- KYHf2O6 [Amm2], at 15 GPa: DFT (PBEsol) lattice parameter a 8.003 Å, lattice parameter b 5.548 Å, lattice parameter c 5.622 Å, density 7.731 g/cc, average nearest-neighbor distance 2.088 Å, mean bond length between the Y site and its 5 nearest neighbours 2.343 Å
- CuMnSb [I-4m2]: DFT (PBEsol) lattice parameter a 4.240 Å, lattice parameter c 5.950 Å, density 7.460 g/cc, average nearest-neighbor distance 2.590 Å, min. Cu–1NN distance 2.590 Å, largest Cu–ligand distance in the first coordination shell 2.590 Å
- In4S5Se [C2], at 1 GPa: DFT (PBE) lattice parameter a 11.60 Å, lattice parameter b 6.666 Å, lattice parameter c 7.164 Å, density 5.026 g/cc, average nearest-neighbor distance 2.582 Å, min. S–1NN distance 2.561 Å
- LaYCo4Au4As4 [Pm]: DFT (PBEsol) lattice parameter a 7.501 Å, lattice parameter b 3.754 Å, lattice parameter c 8.368 Å, density 10.99 g/cc, average nearest-neighbor distance 2.496 Å, interaxial angle β in the conventional cell 96.02 deg
- CuPt-ordered In0.5Ga0.5Sb: DFT (PBE) lattice parameter a 4.545 Å, lattice parameter c 22.31 Å, density 5.342 g/cc, average nearest-neighbor distance 2.740 Å
- ScAlP2 [P3m1], at 2 GPa: DFT (PBE) lattice parameter a 3.992 Å, lattice parameter c 6.625 Å, density 2.431 g/cc, average nearest-neighbor distance 2.409 Å, min. Sc–1NN distance 2.492 Å, largest Sc–ligand distance in the first coordination shell 2.590 Å
- ordered Hg0.5Zn0.5Al3 [P4/mmm]: DFT (r2SCAN) lattice parameter a 4.056 Å, lattice parameter c 8.110 Å, density 5.325 g/cc, average nearest-neighbor distance 2.812 Å, min. Zn–1NN distance 2.794 Å, largest Zn–ligand distance in the first coordination shell 2.868 Å
- Cu2Au2TeSe [Amm2]: DFT (PBE) (remark: doubtful) lattice parameter a 6.817 Å, lattice parameter c 8.818 Å
- WMoSe2Te2 [P-6m2], +0.75% uniaxial strain along [1-100]: rVV10 lattice parameter a 3.486 Å, lattice parameter c 13.72 Å, density 8.006 g/cc, average nearest-neighbor distance 2.671 Å, min. W–1NN distance 2.599 Å, largest W–ligand distance in the first coordination shell 2.606 Å
- TiSn2SSe5 [P3m1], +3% uniaxial strain along [11-20]: r2SCAN+D3(BJ) lattice parameter a 3.725 Å, lattice parameter c 18.16 Å, density 5.325 g/cc, largest Se–ligand distance in the first coordination shell 2.707 Å, average strain perpendicular to the loading direction -0.783 %
- Sm2NiAsP [P63/mmc]: DFT (PBE) lattice parameter a 4.101 Å, lattice parameter c 14.61 Å
- W3NbS8 [P-6m2]: PBE+D3(BJ) lattice parameter a 3.188 Å, lattice parameter c 24.08 Å, density 7.059 g/cc, average nearest-neighbor distance 2.421 Å, min. W–1NN distance 2.413 Å, largest W–ligand distance in the first coordination shell 2.414 Å
- ordered Sc0.8In0.2N [I4/m]: DFT (PBE) lattice parameter a 7.215 Å, lattice parameter c 4.549 Å, density 5.114 g/cc, average nearest-neighbor distance 2.215 Å, min. Sc–1NN distance 2.200 Å, largest Sc–ligand distance in the first coordination shell 2.303 Å
- ordered Ga0.625Al0.375P0.5As0.5 [R3m]: DFT (PBEsol) lattice parameter a 3.931 Å, lattice parameter c 77.03 Å, density 4.122 g/cc, average nearest-neighbor distance 2.393 Å, min. As–1NN distance 2.423 Å, largest As–ligand distance in the first coordination shell 2.456 Å
- WTe2, sheet: DFT (PBE) lattice parameter a 3.557 Å, average nearest-neighbor distance 2.741 Å, thickness t measured between outermost atomic centres 3.631 Å
- Lu3Ni2Ge3 [Cmcm]: DFT (PBE) lattice parameter a 4.150 Å, lattice parameter b 10.08 Å, lattice parameter c 13.82 Å